DFT results

a-InGaZnO4 at a low density of 5.24 g/cm³, In atom (bonded to 5 O; 3.09 Å from the defect) at interstitial H (charge -1; as H on metal; nearest metals Zn at 1.6 Å, Zn at 2.6 Å, Ga at 2.7 Å, Zn at 3.1 Å and In at 3.1 Å) by LAK on r2SCAN geometries (remark: such values missed their lab check, which had only other elements; a learned potential made the glass; usually not the lowest form at this charge) => quadrupole coupling C_Q of ¹¹⁵In 162 MHz